Calculated properties

DFT-r2SCAN run on O diffusion along the Σ17 (530)[001] symmetric tilt grain boundary in bcc Mo (remark: this method missed its lab check) finished: ΔE_sub of O relative to the most stable O state there = 0.97 eV, interstitial O energy relative to the most stable O site there = 0.00 eV
r2SCAN+rVV10 run on vitreous HfSiO4, reaction Si-O + CH3OH → Si-OCH3 + H-O of one molecule with one Si-O bond, at one 1.59 Å bond picked for a low product, with the attacked Si bonded to 4 O, and the leaving O to 1 Si and 1 Hf at an angle of 103° to the bond, at the transition state (remark: a learned potential made the glass; leaves out any barrier to the bond's final parting) finished: imaginary vibrational frequency with the remaining glass atoms frozen = 1010 cm-1, distance between the attacked Si and the leaving O = 1.73 Å, Si–O distance (attacked atom to the molecule's O) = 1.82 Å, distance between the O of the molecule and the transferred H = 1.18 Å, distance between the leaving-group oxygen and the transferring hydrogen = 1.26 Å
DD-r2SCAN run on α-quartz SiO2, H-P pair (H_i–P_Si), total magnetic moment 1 μB for q = +1 and 0 μB for q = 0, metastable configuration at q = 0 (remark: it has rearranged away from the named sites; one charge is never the lowest (negative U); one vibration describes it poorly; such values missed their lab check) finished: Huang–Rhys factor in charge state +1, starting from the geometry of charge state 0 = 24, effective phonon frequency ħΩ for charge state +1 in the +1/0 configuration coordinate diagram = 75 meV, Huang–Rhys factor in charge state 0, starting from the geometry of charge state +1 = 26, effective phonon frequency ħΩ for charge state 0 in the +1/0 configuration coordinate diagram = 78 meV, full width at half maximum of the emission band at 0 K for electron capture at charge +1 = 0.65 eV, emission bandwidth at 0 K for hole capture by a center of charge 0 = 0.62 eV
r2SCAN with semicore states run on amorphous ternary oxide containing indium and zinc in a mole ratio of 1 to 5, O atom (bonded to 4 Zn at 1.92 to 2.11 Å) (the higher in coupling of 2 such), pristine structure from quench run 6 (remark: such values missed their lab check; a learned potential made the glass; the sign means little, as η is near 1) finished: ¹⁷O quadrupolar coupling constant C_Q = 2.38 MHz
DFT-r2SCAN run on Br at the coincidence interface of Cu(111) with β-Si3N4(0001), most stable site, one solute atom per 0.50 nm², matched at 9:1 surface cells, rotated by 0°, Si3N4 strained by -0.3% and -0.3% (remark: an idealized interface, with no sites tried inside the Si3N4) finished: minimum Br-Cu distance from the solute = 2.41 Å, minimum Br-N distance from the solute = 3.08 Å, Bader charge on the Br solute atom = -0.45 e, Voronoi polyhedral volume of the Br solute atom = 15.6 Å^3
LAK on r2SCAN geometries run on amorphous ternary oxide containing gallium and zinc in a mole ratio of 1 to 5, O atom (bonded to 4 Zn; 3.17 Å from the defect) at an O vacancy (charge 0; the missing O was bonded to 4 Zn; nearest metals Zn at 1.3 Å, Zn at 1.7 Å, Zn at 1.8 Å, Zn at 2.9 Å and Zn at 3.5 Å) (remark: such values missed their lab check; a learned potential made the glass) finished: ¹⁷O quadrupolar coupling constant C_Q = -3.06 MHz
harmonic transition-state theory on optB88-vdW//rev-vdW-DF2 run on RuO(C6H6)* dissociation to Ru(C6H6)* + O* at the (0001) surface of ruthenium (remark: the same calculation in rev-vdW-DF2 missed its lab check on barriers; an adsorbate's ring lies on the surface, and has nearly left its metal) finished: 200 °C forward rate constant, log10(k/s⁻¹) = 11.4, 300 °C forward rate constant, log10(k/s⁻¹) = 11.8, 400 °C forward rate constant, log10(k/s⁻¹) = 12.0
r2SCAN+rVV10 run on amorphous Ta2O5 with 4.7 OH per nm², etch step *Ta + *OH + HF(g) → *Ta-F + H2O(g) (HF turning OH into H2O), at a site with one Ta that starts bonded to O at 1.90, O at 1.90, O at 1.90, O at 2.04, O at 2.09 and O at 2.10 Å, 1.27 nm² cell (remark: one patch of a glass that a learned potential made; the surface is metastable, as it has a lower form) finished: highest occupied level of the slab relative to the vacuum level before reaction = -6.64 eV, lowest unoccupied level of the slab relative to the vacuum level before reaction = -2.91 eV, highest occupied energy level of the slab relative to vacuum after the reaction step and removal of any gaseous product = -6.95 eV, lowest unoccupied energy level of the slab relative to vacuum after the reaction step and removal of any gaseous product = -3.27 eV
HSE06 on r2SCAN geometries run on amorphous In-Ga-Zn-O (In:Ga:Zn = 2:3:1), O atom (bonded to 2 Ga and 1 Zn; 3.50 Å from the defect) at interstitial H (charge -1; as a hydroxyl; nearest metals Ga at 2.5 Å, In at 2.7 Å, Ga at 2.9 Å, In at 2.9 Å and Ga at 3.1 Å) (remark: such values missed their lab check; a learned potential made the glass; metals trap two of the electrons, and in HSE06 such forms are almost never as stable as charge +1) finished: ¹⁷O quadrupolar coupling constant C_Q = 6.31 MHz
TASK run on O-vacancy complex with 2 N in place of 2 neighboring O, near the interface between amorphous HfO2 and the amorphous In2O3 beneath it, 1.3 angstroms inside the In2O3 (amorphous) from interface 1 (remark: one site in one model; one charge is only metastable; the defect moves or rebonds away from this site; a nearby site is lower; a lower state of another sort isn't counted; an unsure charge correction; the same calculation in HSE06 missed its lab check) finished: (+5/+4) charge transition level above the VBM of amorphous In2O3 = 3.21 eV
ωB97M-V//ωB97X-D3(BJ) run on gas-phase protolysis of the hafnium complex Hf(N(CH3)2)4 by H2O2 to give Hf(N(CH3)2)3(OOH) + HN(CH3)2 (remark: this method missed its lab check on activation energies; part of the path wasn't followed, so the barrier may be higher) finished: singlet TS enthalpy relative to isolated reactants (T = 298 K) = -57.6 kJ mol⁻¹
DFT-PBEsol run on a single Ni adatom on bare wurtzite ZnO(10-10) (remark: the same calculation in r2SCAN+rVV10 missed its lab check on metal adatoms; the adatom is metastable, as it's lower once it enters or rearranges the surface) finished: energy change on adsorbing an isolated atom on the surface (negative if bound) = -2.850 eV
DFT-r2SCAN run on rhombohedral BaTiO3 (R3m, no. 160), Ir substituting for Ba (IrBa) (remark: this charge state isn't settled) finished: nearest-neighbour distance d_NN of Ir (neighbour: O), charge +7 = 1.86 Å, iridium displacement from the lattice site in the +7 charge state = 0.81 Å
DD-r2SCAN run on monoclinic HfO2 (P2_1/c, no. 14), vacancy-C pair (VO–CO), O sites with 4 Hf ligands, mean bond length 2.20 Å, and 3 Hf ligands, mean bond length 2.08 Å, net spin moment 1 μB when the charge is +1 and 0 μB when it is 0 (remark: one charge is never the lowest (negative U); the host also self-traps holes; such values missed their lab check) finished: emission bandwidth at 0 K for hole capture by a center of charge 0 = 0.48 eV
DFT-HSE06 run on magnesium zinc oxide MgZnO2 (Pmc2_1, no. 26), Ca substituting for Mg (CaMg), ordered alloy, chemical potentials referenced to the elemental phases (remark: not checked against measurements) finished: defect formation energy with E_F halfway between the VBM and CBM = 0.10 eV, lowest-formation-energy charge state at midgap = 0.00 e, formation energy at the VBM for charge state 0 = 0.10 eV
harmonic transition-state theory on r2SCAN+rVV10//rev-vdW-DF2 run on TiSi2(111) surface reaction Si2H6* → SiH3SiH2* + H* (C54 structure, Si-terminated slab, 15.4 at./nm² of preadsorbed F), slab area 1.36 × 10⁻¹⁴ cm² per cell (remark: the same calculation in rev-vdW-DF2 missed its lab check on clean surfaces' barriers; the layer has a lower arrangement that the search missed; the surface itself rearranges; counts from the reactant's rearranged layer; the top may be too high, as its layer is in a higher form than the reactant's; may include a further rebuilding of the surface) finished: log10 of the reactive sticking probability at 300 °C, assuming no blocking by the layer = -14.2